[ωB97M-V//ωB97X-D3(BJ)] dissociative electron attachment to gas-phase IrH₂Cl yielding Cl⁻ and IrH₂ (remark: not checked against measurements): thermochemical reaction threshold ΔE(0 K) = -0.17 eV
[binary-encounter-Bethe (BEB) theory on Hartree-Fock orbitals with an ωB97M-V threshold] gaseous CH2FCF2, name: 1,1,2-trifluoroethyl radical (remark: not checked against measurements): total EI cross section (10 eV) = 0.0130 Å², total EI cross section (12 eV) = 0.104 Å², total EI cross section (15 eV) = 0.233 Å², total EI cross section (20 eV) = 0.790 Å², total EI cross section (30 eV) = 2.71 Å², total EI cross section (50 eV) = 5.04 Å²